Q: What does ωB97X-D3(BJ) give for the transition state of the gas-phase protolysis VCl4 + (CH3)3CNH2 → V((CH3)3CNH)Cl3 + HCl (doublet path)?
A: The V-Cl distance (breaking bond) is 2.90 Å, the V-Cl Mayer bond order (breaking bond) is 0.34, the H-N distance (breaking bond) is 1.38 Å, the H-N Mayer bond order (breaking bond) is 0.28, the V-N distance (forming bond) is 1.89 Å and the V-N Mayer bond order (forming bond) is 0.95.